Calculated properties

H-terminated Ge(110) (one H per top Ge atom) with 2.2 H per nm² replaced by Br, 1.36 nm² cell
functional: rev-vdW-DF2//r2SCAN+rVV10
remark: r2SCAN+rVV10 missed its lab check on level shifts
E_vac(modified) − E_vac(unmodified), each relative to the potential deep in the slab: 0.62 eV

hexagonal La2O3(0001) dosed from the pristine state to 1.7 adsorbed HF per nm², 1.20 nm² cell
functional: r2SCAN+rVV10
remark: a rebuilt layer, which a real surface needn't reach
E_vac(modified) − E_vac(unmodified), each relative to the potential deep in the slab: -0.08 eV

initially bare Si(111), with adatoms and rest atoms (2×2), after adsorbing 1.3 I per nm², 1.53 nm² cell
functional: HSE06//r2SCAN+rVV10
remark: a rebuilt layer, which a real surface needn't reach; r2SCAN+rVV10 missed its lab check on level shifts
E_vac(modified) − E_vac(unmodified), each relative to the potential deep in the slab: 0.14 eV

3.7 Br/nm² adsorbed on the initially bare 4H-SiC (11-20) surface, 1.07 nm² cell
functional: rev-vdW-DF2//r2SCAN+rVV10
remark: r2SCAN+rVV10 missed its lab check on level shifts
E_vac(modified) − E_vac(unmodified), each relative to the potential deep in the slab: 0.40 eV

β-Si3N4(10-10) with 4.5 NH2 and 4.5 NH per nm², after replacing 4.5 NH2 per nm² by Cl, 1.32 nm² cell
functional: r2SCAN+rVV10
E_vac(modified) − E_vac(unmodified), each relative to the potential deep in the slab: 1.62 eV

diamond(100)-(2×1), with one H on each dimer atom, after replacing 7.9 H per nm² by Br, 1.01 nm² cell
functional: r2SCAN+rVV10
remark: this method missed its lab check on level shifts
E_vac(modified) − E_vac(unmodified), each relative to the potential deep in the slab: 2.07 eV